First-principles data

Calculations on the formation of CH4* and Si* from SiCH3* and H* on the Ni-terminated (100) facet of delta-Ni2Si (axis convention b < a < c) with harmonic transition-state theory on optB88-vdW//rev-vdW-DF2 (remark: the same calculation in rev-vdW-DF2 missed its lab check on barriers) yield a log10 of the forward rate constant in s⁻¹ (200 °C, per site at unit coverages) of -8.7, a log10 of the forward rate constant in s⁻¹ (300 °C, per site at unit coverages) of -4.9 and a log10 of the forward rate constant in s⁻¹ (400 °C, per site at unit coverages) of -2.2.
With harmonic transition-state theory on r²SCAN+rVV10//rev-vdW-DF2, we obtain for the reaction Mo(N(CH3)2)4* → Mo(N(CH3)2)3* + N(CH3)2* on Mo(110) precovered with 3.4 C2H5 per nm² (1.75 nm² surface supercell) (remark: the same calculation in rev-vdW-DF2 missed its lab check on clean surfaces' barriers; may be too fast, as any rise to the separated fragments isn't counted) a log10 of the forward rate constant in s⁻¹ (200 °C) of 8.7, a log10 of the forward rate constant in s⁻¹ (300 °C) of 9.5, a log10 of the forward rate constant in s⁻¹ (400 °C) of 10.1 and a log10 of the reaction probability per collision from the gas (300 °C, if the layer doesn't block it) of 0.0.
Calculations on the reaction Ru(EtCp)* → Ru(cyclo[C(CH2CH3)CCHCHCH])* + H* on Ru(10-15) with harmonic transition-state theory on RPBE//rev-vdW-DF2 (remark: the barrier may be far too high, as the path may not begin at the reactant's lowest pose) yield a log10 of the forward rate constant in s⁻¹ (200 °C) of 4.9, a log10 of the forward rate constant in s⁻¹ (300 °C) of 6.5, a log10 of the forward rate constant in s⁻¹ (400 °C) of 7.5 and a log10 of the backward rate constant in s⁻¹ (300 °C, per site at unit coverages) of 8.1.
Calculations on the step in which adsorbed CH3C(C)NCHC and adsorbed O react to give adsorbed CH2C(C)NCHC and adsorbed OH on Ni(111) with harmonic transition-state theory on RPBE//rev-vdW-DF2 yield a log10 of the forward rate constant in s⁻¹ (200 °C, per site at unit coverages) of -1.8, a log10 of the forward rate constant in s⁻¹ (300 °C, per site at unit coverages) of 0.6, a log10 of the forward rate constant in s⁻¹ (400 °C, per site at unit coverages) of 2.3 and a log10 of the backward rate constant in s⁻¹ (300 °C, per site at unit coverages) of 12.2.
Calculations on the reaction MoO2Cl2* → MoOCl2* + O* on Si-terminated tetragonal MoSi2(112) with harmonic transition-state theory on optB88-vdW//rev-vdW-DF2 (remark: the same calculation in rev-vdW-DF2 missed its lab check on barriers) yield a log10 of the forward rate constant in s⁻¹ (200 °C) of 8.1, a log10 of the forward rate constant in s⁻¹ (300 °C) of 8.9, a log10 of the forward rate constant in s⁻¹ (400 °C) of 9.5, a log10 of the backward rate constant in s⁻¹ (300 °C, per site at unit coverages) of 5.7 and a log10 of the reaction probability per collision from the gas (300 °C) of 0.0.
With harmonic transition-state theory on r²SCAN+rVV10//rev-vdW-DF2, we obtain for the reaction between AlCl2 and Co(tmeda)Cl2 giving AlCl3 and Co(tmeda)Cl on the Al/Co-terminated (110) facet of CoAl (all species adsorbed) (tmeda: tetramethylethylenediamine) (remark: the same calculation in rev-vdW-DF2 missed its lab check on barriers; the energy of spin polarization is rev-vdW-DF2's; a lower minimum lies just before the saddle; only an estimate, as no saddle converged; the slab's lower magnetic state isn't used) a log10 of the forward rate constant in s⁻¹ (200 °C, per site at unit coverages) of 12.5, a log10 of the forward rate constant in s⁻¹ (300 °C, per site at unit coverages) of 12.4 and a log10 of the forward rate constant in s⁻¹ (400 °C, per site at unit coverages) of 12.3.
Calculations on Al(C2H5)Br2* → Al(C2H5)Br* + Br* on the Al-terminated Al3Ta(110) surface with harmonic transition-state theory on optB88-vdW//rev-vdW-DF2 (remark: the same calculation in rev-vdW-DF2 missed its lab check on barriers; no saddle was found on the path) yield a log10 of the forward rate constant in s⁻¹ (200 °C) of 9.5, a log10 of the forward rate constant in s⁻¹ (300 °C) of 10.3, a log10 of the forward rate constant in s⁻¹ (400 °C) of 10.9 and a log10 of the reaction probability per collision from the gas (300 °C) of 0.0.
With harmonic transition-state theory on r²SCAN+rVV10//rev-vdW-DF2, we obtain for the reaction CH* → C* + H* on Al-terminated θ-CuAl2(001) (remark: the same calculation in rev-vdW-DF2 missed its lab check on barriers) a log10 of the forward rate constant in s⁻¹ (200 °C) of -11.2, a log10 of the forward rate constant in s⁻¹ (300 °C) of -6.9, a log10 of the forward rate constant in s⁻¹ (400 °C) of -3.9 and a log10 of the backward rate constant in s⁻¹ (300 °C, per site at unit coverages) of 3.5.
Calculations on the H-transfer step from adsorbed CH3N(CH3)CHO to the Cu(111) surface, CH3N(CH3)CHO* → CH3N(CH3)CO* + H* with harmonic transition-state theory on r²SCAN+rVV10//rev-vdW-DF2 (remark: the same calculation in rev-vdW-DF2 missed its lab check on barriers) yield a log10 of the forward rate constant in s⁻¹ (200 °C) of 3.9, a log10 of the forward rate constant in s⁻¹ (300 °C) of 5.5, a log10 of the forward rate constant in s⁻¹ (400 °C) of 6.6, a log10 of the backward rate constant in s⁻¹ (300 °C, per site at unit coverages) of 6.5 and a log10 of the reaction probability per collision from the gas (300 °C) of -3.8.
With harmonic transition-state theory on r²SCAN+rVV10//rev-vdW-DF2, we obtain for Ta(NH2)Br* dissociation into TaBr* + NH2* on the nitrogen-terminated (10-11) surface of ε-TaN (remark: the same calculation in rev-vdW-DF2 missed its lab check on barriers) a log10 of the forward rate constant in s⁻¹ (200 °C) of 5.6, a log10 of the forward rate constant in s⁻¹ (300 °C) of 6.9, a log10 of the forward rate constant in s⁻¹ (400 °C) of 7.8 and a log10 of the backward rate constant in s⁻¹ (300 °C, per site at unit coverages) of 6.5.
With harmonic transition-state theory on rev-vdW-DF2, we obtain for the Cl-transfer step from adsorbed SiH3Cl to the W(110) surface, SiH3Cl* → SiH3* + Cl* (remark: this method missed its lab check on barriers; it probably has a faster way to split; only an estimate, as no saddle converged) a log10 of the forward rate constant in s⁻¹ (200 °C) of 10.6, a log10 of the forward rate constant in s⁻¹ (300 °C) of 11.1, a log10 of the forward rate constant in s⁻¹ (400 °C) of 11.4, a log10 of the backward rate constant in s⁻¹ (300 °C, per site at unit coverages) of 4.4 and a log10 of the reaction probability per collision from the gas (300 °C) of 0.0.
With harmonic transition-state theory on optB88-vdW//rev-vdW-DF2, we obtain for Rh(CH2CHCH2)2(ads) → Rh(CH2CHCH2)(CH2CCH2)(ads) + H(ads) on Si-terminated RhSi(011) (MnP type, axes b < a < c) (remark: the same calculation in rev-vdW-DF2 missed its lab check on barriers; the barrier may be too low, as DFT didn't follow the whole path) a log10 of the forward rate constant in s⁻¹ (200 °C) of 3.3, a log10 of the forward rate constant in s⁻¹ (300 °C) of 5.1, a log10 of the forward rate constant in s⁻¹ (400 °C) of 6.4 and a log10 of the backward rate constant in s⁻¹ (300 °C, per site at unit coverages) of 3.7.
Calculations on SiCl3F* → SiCl2F* + Cl* on the Si-terminated TaSi2(10-12) surface with harmonic transition-state theory on rev-vdW-DF2 (remark: this method missed its lab check on barriers) yield a log10 of the forward rate constant in s⁻¹ (200 °C) of 6.3, a log10 of the forward rate constant in s⁻¹ (300 °C) of 7.3, a log10 of the forward rate constant in s⁻¹ (400 °C) of 8.0, a log10 of the backward rate constant in s⁻¹ (300 °C, per site at unit coverages) of -0.9 and a log10 of the reaction probability per collision from the gas (300 °C) of -5.7.
Calculations on SiClCH3(ads) → CH3(ads) + SiCl(ads) on CoSi2(111) with Si termination with harmonic transition-state theory on r²SCAN+rVV10//rev-vdW-DF2 (remark: the same calculation in rev-vdW-DF2 missed its lab check on barriers) yield a log10 of the forward rate constant in s⁻¹ (200 °C) of -1.8, a log10 of the forward rate constant in s⁻¹ (300 °C) of 0.8, a log10 of the forward rate constant in s⁻¹ (400 °C) of 2.5 and a log10 of the backward rate constant in s⁻¹ (300 °C, per site at unit coverages) of 0.2.
With harmonic transition-state theory on optB88-vdW//rev-vdW-DF2, we obtain for AlH(CH3)Br(ads) → AlHBr(ads) + CH3(ads) on Al3Ti(110) with Al termination (remark: the same calculation in rev-vdW-DF2 missed its lab check on barriers; the saddle is mainly another motion than the bond's breaking) a log10 of the forward rate constant in s⁻¹ (200 °C) of 6.9, a log10 of the forward rate constant in s⁻¹ (300 °C) of 7.8, a log10 of the forward rate constant in s⁻¹ (400 °C) of 8.5, a log10 of the backward rate constant in s⁻¹ (300 °C, per site at unit coverages) of 11.1 and a log10 of the reaction probability per collision from the gas (300 °C) of 0.0.
Calculations on CH3CCH2* → CH3CCH* + H* on C49 TiSi2(021) (Si-terminated, a < c < b setting) with harmonic transition-state theory on rev-vdW-DF2 (remark: this method missed its lab check on barriers) yield a log10 of the forward rate constant in s⁻¹ (200 °C) of 8.8, a log10 of the forward rate constant in s⁻¹ (300 °C) of 9.5, a log10 of the forward rate constant in s⁻¹ (400 °C) of 10.0 and a log10 of the backward rate constant in s⁻¹ (300 °C, per site at unit coverages) of 8.5.
Calculations on the surface reaction cyclo[CH(SiH3)CHCHCHCH](ads) → Cp(ads) + SiH3(ads) on Si-terminated TiSi(210) (b < c < a setting) with harmonic transition-state theory on r²SCAN+rVV10//rev-vdW-DF2 (remark: the same calculation in rev-vdW-DF2 missed its lab check on barriers) yield a log10 of the forward rate constant in s⁻¹ (200 °C) of 8.9, a log10 of the forward rate constant in s⁻¹ (300 °C) of 9.7, a log10 of the forward rate constant in s⁻¹ (400 °C) of 10.3, a log10 of the backward rate constant in s⁻¹ (300 °C, per site at unit coverages) of 4.3 and a log10 of the reaction probability per collision from the gas (300 °C) of 0.0.
With harmonic transition-state theory on RPBE//rev-vdW-DF2, we obtain for the reaction (MeCp)* + O* → cyclo[C(CH2)CHCHCHCH]* + OH* on Rh(111) (remark: the barrier may be too low, as DFT didn't follow the whole path) a log10 of the forward rate constant in s⁻¹ (200 °C, per site at unit coverages) of 1.6, a log10 of the forward rate constant in s⁻¹ (300 °C, per site at unit coverages) of 3.6, a log10 of the forward rate constant in s⁻¹ (400 °C, per site at unit coverages) of 4.9 and a log10 of the backward rate constant in s⁻¹ (300 °C, per site at unit coverages) of 4.2.
With harmonic transition-state theory on RPBE//rev-vdW-DF2, we obtain for CHCHCHCC* → CHCHCH* + C2* on Si-terminated PtSi(011) (lattice parameters b < a < c) (remark: the surface itself rearranges) a log10 of the forward rate constant in s⁻¹ (200 °C) of -9.3, a log10 of the forward rate constant in s⁻¹ (300 °C) of -5.2 and a log10 of the forward rate constant in s⁻¹ (400 °C) of -2.4.
With harmonic transition-state theory on r²SCAN+rVV10//rev-vdW-DF2, we obtain for the reaction CH3CH2CH2(a) → CH3CH2CH(a) + H(a) on Al-terminated γ-TiAl(110) (remark: the same calculation in rev-vdW-DF2 missed its lab check on barriers; the slab's lower magnetic state isn't used) a log10 of the forward rate constant in s⁻¹ (200 °C) of 6.9, a log10 of the forward rate constant in s⁻¹ (300 °C) of 7.9, a log10 of the forward rate constant in s⁻¹ (400 °C) of 8.5 and a log10 of the backward rate constant in s⁻¹ (300 °C, per site at unit coverages) of 1.7.
Calculations on the dissociation of adsorbed SiCl3 into adsorbed SiCl2 and Cl on Ni/Si-terminated NiSi(010) (b < a < c setting) with harmonic transition-state theory on rev-vdW-DF2 (remark: this method missed its lab check on barriers) yield a log10 of the forward rate constant in s⁻¹ (200 °C) of 11.0, a log10 of the forward rate constant in s⁻¹ (300 °C) of 11.2, a log10 of the forward rate constant in s⁻¹ (400 °C) of 11.3 and a log10 of the backward rate constant in s⁻¹ (300 °C, per site at unit coverages) of 5.0.
With harmonic transition-state theory on rev-vdW-DF2, we obtain for the reaction CoCp(CO)* → Co(Cp)* + CO* on Co(0001) (remark: this method missed its lab check on barriers; the saddle has no imaginary mode on a rigid slab; the barrier may be far too high, as the path may not begin at the reactant's lowest pose; an earlier saddle may be higher) a log10 of the forward rate constant in s⁻¹ (200 °C) of 5.7, a log10 of the forward rate constant in s⁻¹ (300 °C) of 7.0, a log10 of the forward rate constant in s⁻¹ (400 °C) of 7.9 and a log10 of the backward rate constant in s⁻¹ (300 °C, per site at unit coverages) of 7.4.
With harmonic transition-state theory on optB88-vdW//rev-vdW-DF2, we obtain for Ir(111): cyclo[CH(CH2CH3)CH2CH2CH2CH2]* → cyclo[C(CH2CH3)CH2CH2CH2CH2]* + H* (remark: the same calculation in rev-vdW-DF2 missed its lab check on barriers; further bonds break past the saddle) a log10 of the forward rate constant in s⁻¹ (200 °C) of 6.1, a log10 of the forward rate constant in s⁻¹ (300 °C) of 7.2, a log10 of the forward rate constant in s⁻¹ (400 °C) of 8.1, a log10 of the backward rate constant in s⁻¹ (300 °C, per site at unit coverages) of 8.9 and a log10 of the reaction probability per collision from the gas (300 °C) of -1.2.
Calculations on the decomposition of adsorbed C5H5 to adsorbed cyclo[CCHCHCHCH] and adsorbed H over Al/Sc-terminated Al3Sc(111) with harmonic transition-state theory on r²SCAN+rVV10//rev-vdW-DF2 (remark: the same calculation in rev-vdW-DF2 missed its lab check on barriers) yield a log10 of the forward rate constant in s⁻¹ (200 °C) of -2.7, a log10 of the forward rate constant in s⁻¹ (300 °C) of 0.0, a log10 of the forward rate constant in s⁻¹ (400 °C) of 1.9 and a log10 of the backward rate constant in s⁻¹ (300 °C, per site at unit coverages) of -0.1.
With harmonic transition-state theory on RPBE//rev-vdW-DF2, we obtain for the surface reaction SiCl4* → SiCl3* + Cl* on the Si-terminated IrSi(011) surface (axes b < a < c) (remark: the reactant is unbound in this method, so this means little) a log10 of the forward rate constant in s⁻¹ (200 °C) of 0.8, a log10 of the forward rate constant in s⁻¹ (300 °C) of 2.9 and a log10 of the forward rate constant in s⁻¹ (400 °C) of 4.3.
With harmonic transition-state theory on r²SCAN+rVV10//rev-vdW-DF2, we obtain for the reaction WO2Cl* → WOCl* + O* on Si-terminated tetragonal WSi2(112) (remark: the same calculation in rev-vdW-DF2 missed its lab check on barriers; the saddle has no imaginary mode on a rigid slab) a log10 of the forward rate constant in s⁻¹ (200 °C) of -1.3, a log10 of the forward rate constant in s⁻¹ (300 °C) of 1.2 and a log10 of the forward rate constant in s⁻¹ (400 °C) of 2.9.
Calculations on SiClOH* → SiOH* + Cl* on the Si-terminated Mo3Si(110) surface with harmonic transition-state theory on optB88-vdW//rev-vdW-DF2 (remark: the same calculation in rev-vdW-DF2 missed its lab check on barriers) yield a log10 of the forward rate constant in s⁻¹ (200 °C) of 9.8, a log10 of the forward rate constant in s⁻¹ (300 °C) of 10.4, a log10 of the forward rate constant in s⁻¹ (400 °C) of 10.9 and a log10 of the backward rate constant in s⁻¹ (300 °C, per site at unit coverages) of 10.7.
With harmonic transition-state theory on optB88-vdW//rev-vdW-DF2, we obtain for the reaction MoHCp2* → MoH(Cp)* + (Cp)* on Mo/N-terminated β-Mo2N(001) (remark: the same calculation in rev-vdW-DF2 missed its lab check on barriers; no saddle, as the path falls straight to the products) a log10 of the forward rate constant in s⁻¹ (200 °C) of 13.0, a log10 of the forward rate constant in s⁻¹ (300 °C) of 13.0, a log10 of the forward rate constant in s⁻¹ (400 °C) of 13.0 and a log10 of the backward rate constant in s⁻¹ (300 °C, per site at unit coverages) of 9.3.
Calculations on dissociation of adsorbed N2H4 into 2 adsorbed NH2 on the N/Ti-terminated TiN(100) surface with harmonic transition-state theory on rev-vdW-DF2 (remark: this method missed its lab check on barriers) yield a log10 of the forward rate constant in s⁻¹ (200 °C) of 9.8, a log10 of the forward rate constant in s⁻¹ (300 °C) of 10.5, a log10 of the forward rate constant in s⁻¹ (400 °C) of 10.9, a log10 of the backward rate constant in s⁻¹ (300 °C, per site at unit coverages) of -5.3 and a log10 of the reaction probability per collision from the gas (300 °C) of 0.0.
Calculations on the elementary step Ir(cyclo[CCHCHCHCH])* → Ir* + cyclo[CCHCHCHCH]* over IrAl(110) with mixed Al/Ir termination with harmonic transition-state theory on optB88-vdW//rev-vdW-DF2 (remark: the same calculation in rev-vdW-DF2 missed its lab check on barriers) yield a log10 of the forward rate constant in s⁻¹ (200 °C) of 1.0, a log10 of the forward rate constant in s⁻¹ (300 °C) of 3.2, a log10 of the forward rate constant in s⁻¹ (400 °C) of 4.7 and a log10 of the backward rate constant in s⁻¹ (300 °C, per site at unit coverages) of 11.8.